Computed values

crystal, space group, case, method, remark, result
α-cristobalite SiO2(101) with 4.9 F per nm², -, "ligand transfer F* + SiCl2(CH3)2 → Cl* + SiFCl(CH3)2, which hands Cl to a top Si atom (originally bonded to 3 O and 1 F), 1.63 nm² cell", ωB97M-V//r2SCAN+rVV10 with a CCSD(T) cluster correction, not checked against measurements, "pre-reaction adsorption energy, negative for a bound state -0.42 eV; ΔE_r from isolated reactants to desorbed products 0.08 eV; reaction energy from the separated reactants to the adsorbed products, before desorption -0.24 eV; product desorption energy 0.33 eV"
gaseous Si(NMe2), -, name: (dimethylamido)silicon, PBE0-D3(BJ)//ωB97X-D3(BJ), not checked against measurements, vertical IE 6.61 eV; IE_ad 6.53 eV
the reaction MoBr* → Mo* + Br* on Si-terminated tetragonal MoSi2(112) precovered with 7.3 Si per nm², -, 1.24 nm² cell, optB88-vdW//rev-vdW-DF2, "the same calculation in rev-vdW-DF2 missed its lab check on clean surfaces' barriers; the surface itself rearranges; the layer rearranges into a lower form than its reference; the search may have missed a lower arrangement of the layer; only an estimate, as no saddle converged", reverse activation barrier from the separately adsorbed products 0.19 eV
gas-phase reaction SiH2Et2 → SiHEt2 + H, -, -, a collision-limit estimate on ωB97M(2)//PBE0-D3(BJ), not checked against measurements, "upper-bound log10 k(p→∞) at 200 °C, with k in s⁻¹ -26.2; upper-bound log10 k(p→∞) at 300 °C, with k in s⁻¹ -18.6; upper-bound log10 k(p→∞) at 400 °C, with k in s⁻¹ -13.3"
C₂H₅ adsorbate layer on the Al-terminated (110) surface of γ-TiAl, -, 1.37 nm² cell, optB88-vdW//rev-vdW-DF2, not checked against measurements; the surface itself rearranges, "ΔE_f per adsorbate at 6.6 nm^-2 vs. CH₄(g) and H₂(g), mean 1.20 eV"
gaseous Mo(C6H6)(CO)2⁻, -, "doublet, anion of: (benzene)dicarbonylmolybdenum", ωB97X-D3(BJ), -, zero-point energy 3.178 eV
cubic yttria, Ia3̄, "F_O–F_O complex, in its lowest form at each charge", DD-r2SCAN, the pair may not be bound; not checked against measurements, "V_rel (q = +2, E_F = VBM) 2.5 Å³; relaxation volume for q = +2, E_F at the CBM 11.8 Å³; minimum dE_f/dε over defect orientations for biaxial tensile strain in the (001) plane, q = +2, E_F at the VBM -33 meV/%; maximum dE_f/dε over defect orientations for biaxial tensile strain in the (001) plane, q = +2, E_F at the VBM -17 meV/%; strain derivative of the defect formation energy for uniaxial stress along [110] (tensile strain positive), charge state +2, E_F at the VBM, minimum over defect orientations -17 meV/%; max. dE_f/dε over orientations (uniaxial stress ∥ [110], tensile ε > 0, q = +2, E_F = E_VBM) -1 meV/%"
arsenic selenide, C2/m, "Mg_As, on the 4i site with 6 Se neighbours at a mean 2.68 Å, with the pure elements as reservoirs", HSE06, not checked against measurements, "defect formation energy with E_F halfway between the VBM and CBM -2.64 eV; most stable charge state with the Fermi level at midgap -1 e; E_f(q = +1, E_F = E_VBM) -2.14 eV; E_f(q = -1, E_F = E_VBM) -2.13 eV"